When HfCl4 adsorbed on α-cristobalite SiO2(101) with 4.9 Cl per nm² (coverage 0.61 per nm², intact) is calculated with r²SCAN+rVV10, the d_min(Hf_ads-Cl_surf) is 3.13 Å and the largest adsorption-induced change in Hf-Cl bond length is 0.021 Å. We ran r²SCAN+rVV10 on HfCl4 on GaN(0001) with Cl:top-Ga = 3:4 (coverage 0.95 per nm², intact) (remark: the slab has an unscreened polarization field; a bond of the surface opens) and found that its d_min(Hf_ads-Cl_surf) is 2.64 Å, its d_min(Cl_ads-Ga_surf) is 2.22 Å and its largest adsorption-induced change in Hf-Cl bond length is 0.340 Å.